{"formula": "orthorhombic Li2Zn", "sg": "Cmcm, no. 63", "xc": "r2SCAN meta-GGA", "volume [Å³/atom]": 15.5}
{"formula": "monoclinic K2MgZrS4", "sg": "P2/m, no. 10", "xc": "DFT (PBEsol)", "bulk modulus [GPa]": 50}